HSE06 (partly with r²SCAN force constants) + T-matrix gives Te on C's site in C (Fd-3m) (charge -1, 1 unpaired electron, Te relaxed off the site) (remark: not checked against measurements; leaves out scattering by the defect's spin or reorientation; from a small supercell, whose images affect the defect strongly) a resonant phonon-scattering frequency of 5.4 THz. rev-vdW-DF2//r²SCAN+rVV10 gives the reaction [C2H5S]* + Hf(NMe2)4 → NMe2* + [C2H5S]Hf(NMe2)3 (Hf(NMe2)4 = tetrakis(dimethylamido)hafnium) at a full inhibitor layer of ethanethiol (bound by EtSH → C2H5S* + ½ H2; 6.1 per nm²) on bare Cu(111) (1.48 nm² cell) (remark: not checked against measurements; a higher saddle may lie on the way; a surface atom is drawn up, over an unknown barrier; an inhibitor lifts off the surface, over an unknown barrier; from a constrained structure, not a true saddle; includes a rearrangement of the surface; the top may be a constrained point on the way into the layer) a transition-state energy (relative to the separated reactants) of 2.23 eV.